Simulation summary

PBEsol predicts that diffusion of the Co self-interstitial along the coincidence interface of Si-terminated CoSi2(111) with Si-terminated 3C-SiC(111) (9:13 supercell match, relative rotation 13.9°, with the strain (1.5% and 1.5%) applied to SiC) (remark: the same calculation in r2SCAN missed its lab check; an idealized interface; not relaxed in its magnetic state) has a segregation energy referenced to the identical defect in bulk CoSi2 (negative values favor segregation) of 0.21 eV.
r2SCAN+rVV10 gives diffusion of the Co vacancy along the coincidence interface of Si-terminated CoSi2(111) with two sheets of graphene (3:7 surface unit cell match, twist angle 10.9°, graphene strain 0.1% and 0.1%) (remark: the same calculation in r2SCAN missed its lab check; an idealized interface) a segregation energy referenced to the identical defect in bulk CoSi2 (negative values favor segregation) of -0.41 eV.